Simulation summary

Compound & Symmetry & System & Functional & Result \\
\hline
tetragonal NiPtSi$_{2}$ & P4mm & (110) face, 6.9 Å film & WC & density of states within about 0.2 eV of the Fermi energy 0.272 states/eV per atom \\
orthorhombic nickel germanide & Pnma & (100) face, 7.9 Å film & DFT-PBEsol & density of states within about 0.2 eV of the Fermi energy 0.559 states/eV per atom \\
trigonal MoWC & P3m1 & (11$\bar{2}$0) face, 6.1 Å film & DFT-PBE & density of states within about 0.2 eV of the Fermi energy 0.800 states/eV per atom \\
PtNiSi & P3m1 & (11-20) surface, 5.8 Å film & r2SCAN+rVV10 & density of states within about 0.2 eV of the Fermi energy 0.619 states/eV per atom \\
tetragonal Cu$_{2}$LaSi$_{2}$ & I4/mmm & - & r2SCAN+rVV10 & density of states within about 0.2 eV of the Fermi energy 0.264 states/eV per atom \\
tungsten & - & (110)-oriented film, about 13 Å thick & DFT-PBEsol & density of states within about 0.2 eV of the Fermi energy 0.620 states/eV per atom \\
MnP-type NiSi & Pnma & - & DFT-PBEsol & density of states within about 0.2 eV of the Fermi energy 0.257 states/eV per atom \\
tetragonal TiHfC$_{2}$ & P4/mmm & - & LDA (VWN) & density of states within about 0.2 eV of the Fermi energy 0.154 states/eV per atom; mean Fermi speed 5.107 10⁵ m/s \\